Simulation summary

wurtzite AlN in P63mc, vacancy–hydrogen defect pair (V_N–H_i), q = -1, point group C1, approximately Cs
functional: PBEsol at r²SCAN's lattice
mean distance from H to 2 Al neighbours (for the defect's H): 1.650 Å